First-principles data

PET-OMAD-S (machine-learned potential) gives Cd3ZnSeTe3 [R3m] (remark: without LO-TO splitting) a highest-frequency Γ mode without LO–TO splitting of 212 cm-1. PET-MAD-S 1.6 (machine-learned potential) predicts that barium palladium platinum hydride (Ba<sub>2</sub>PdPtH<sub>8</sub>) [#12] (remark: without LO-TO splitting) has a highest-frequency Γ mode without LO–TO splitting of 2046 cm-1. DFT-PBEsol gives KAuCl2 [P63/mmc] (remark: without LO-TO splitting) a highest-frequency Γ mode without LO–TO splitting of 361 cm-1. PET-OMAD-S (machine-learned potential) gives Cd1 Hg4 Se1 Te4 [#160] (remark: without LO-TO splitting) a highest-frequency Γ mode without LO–TO splitting of 161 cm-1. DFT-r2SCAN predicts that KRhSe2 [R3m] (+1.5% biaxial strain in the (0001) plane) (remark: without LO-TO splitting) has a highest-frequency Γ mode without LO–TO splitting of 229 cm-1. DFT-r2SCAN gives SrAg2S2 [P-3m1] (remark: without LO-TO splitting) a highest-frequency Γ mode without LO–TO splitting of 258 cm-1. r²SCAN+D3(BJ) predicts that S3 Se3 V2 Zr1 [#156] (remark: without LO-TO splitting) has a highest-frequency Γ mode without LO–TO splitting of 337 cm-1. DFT-PBEsol gives magnesium silver indium silicide (MgAgInSi) [#8] (remark: without LO-TO splitting) a highest-frequency Γ mode without LO–TO splitting of 258 cm-1. HSEsol gives NbVW2 [F-43m] (remark: without LO-TO splitting) a highest-frequency Γ mode without LO–TO splitting of 289 cm-1. PET-MAD-S 1.6+D3(BJ) (machine-learned potential) predicts that selenium monosulfide (SeS) [#1] (biaxial ε<sub>∥</sub> = +3%, (010) plane) (remark: doubtful: it relaxed to a cell whose proportions differ from the given one's by over 8%; without LO-TO splitting) has a highest-frequency Γ mode without LO–TO splitting of 437 cm-1. DFT-r2SCAN predicts that rubidium magnesium cadmium fluoride (Rb<sub>2</sub>MgCdF<sub>6</sub>) [#225] (remark: without LO-TO splitting) has a highest-frequency Γ mode without LO–TO splitting of 502 cm-1. DFT-PBEsol gives Ti<sub>3</sub>NbAl<sub>4</sub> intermetallic [#5] (remark: without LO-TO splitting) a highest-frequency Γ mode without LO–TO splitting of 383 cm-1.